First-principles data

According to DFT-PBEsol, Cl substituting for Te (6-fold site) in a sheet of GeIn2Te4 (6.25% Cl) has a WF of 4.9 eV.
According to DFT-PBEsol, the (1 0 0) surface plane of lutetium nickel borocarbide (I4/mmm, no. 139) (7.0-Å-thick slab) has a WF of 4.0 eV.
At the DFT-PBE level, the (010) surface of Pt2GeSi (P21/m) (3.7 Å film) shows a WF of 4.9 eV.
At the DFT-PBE level, the (0001) surface of Zr3N2 (R-3c) (10.4 Å film) shows a WF of 4.4 eV.
According to PBEsol+SOC, the (1 0 0) surface plane of LaIrSi3 (I4mm, no. 107) (4.3-Å-thick slab) has a WF of 4.2 eV.
According to DFT-r2SCAN, the neutral Mo vacancy in a sheet of TaMoSe4 (36-atom host supercell) has a WF of 5.6 eV.
At the DFT-PBEsol level, the (0 0 1) surface plane of CoNiSi2 (P2_1, no. 4) (13.3-Å-thick slab) shows a WF of 4.8 eV.
At the DFT-r2SCAN level, the (1 1 0) surface plane of TiCu2Al (P4mm, no. 99) (8.3-Å-thick slab) shows a WF of 4.3 eV.
At the DFT-PBE level, the (10-10) surface plane of Ti4Al2CN (P-3m1, no. 164) (10.4-Å-thick slab) shows a WF of 3.5 eV.
At the MS2 level, the (11-20) surface plane of RuCoAl4 (R-3m, no. 166) (6.1-Å-thick slab) shows a WF of 4.5 eV.
According to DFT (LDA), the (010) surface of PdNiSi2 (Pmn21) (16.0 Å film) has a WF of 5.0 eV.
According to DFT-PBE, the (0 1 0) surface plane of PdNiGeSi (P2_1/m, no. 11) (3.4-Å-thick slab) has a WF of 4.6 eV.
According to DFT-PBE, the (11-20) surface plane of PdCoOSe (R3m, no. 160) (7.9-Å-thick slab) has a WF of 5.0 eV.
At the DFT-PBEsol level, the (1 1 1) surface plane of MoCo3 (Pm-3m, no. 221) (8.2-Å-thick slab) shows a WF of 5.2 eV.
At the DFT-PBEsol level, the (100) surface of TiGeSi (C2/c) (10.6 Å film) shows a WF of 4.3 eV.
According to DFT-PBE, a Bi atom occupying a Mo lattice site in a sheet of WMoTe4 (1/6 substitution) has a WF of 4.6 eV.